DFT results

According to RPBE//rev-vdW-DF2, the elementary step CH3OH* → CH2OH* + H* on EtCp-covered Rh(211) (1.7 EtCp nm⁻²) (1.78 nm² of surface per periodic cell) (remark: the clean surface's cell may differ in width) has a transition-state destabilization relative to the clean surface, both energies referenced to the gas (positive = less stable) of 0.23 eV.
At the r2SCAN+rVV10//rev-vdW-DF2 level, the reaction Ir(MeCp)(cod)* → Ir(cyclo[C(CH2)CHCHCHCH])(cod)* + H* on Ir(111) precovered with 7.4 O per nm² (1.61 nm² cell, cod: 1,5-cyclooctadiene) (remark: the same calculation in rev-vdW-DF2 missed its lab check on clean surfaces' barriers; it binds differently on the clean surface) shows a transition-state destabilization relative to the clean surface, both energies referenced to the gas (positive = less stable) of 0.43 eV.
At the rev-vdW-DF2 level, the reaction Ru(cod)(CO)3* → Ru(cod)(CO)2* + CO* on Ru(0001) precovered with 7.5 CO per nm² (1.59 nm² cell, cod: 1,5-cyclooctadiene) (remark: this method missed its lab check on clean surfaces' barriers; the clean surface's value is doubtful) shows a transition-state destabilization relative to the clean surface, both energies referenced to the gas (positive = less stable) of 0.57 eV.
According to optB88-vdW//rev-vdW-DF2, N2H4* → NH2NH* + H* on ethylbenzene-precovered Mo(321) (1.2 molecules/nm²) (1.67 nm² cell, PhEt: ethylbenzene) (remark: the same calculation in rev-vdW-DF2 missed its lab check on clean surfaces' barriers; the clean surface's cell may differ in width) has a transition-state destabilization relative to the clean surface, both energies referenced to the gas (positive = less stable) of 0.06 eV.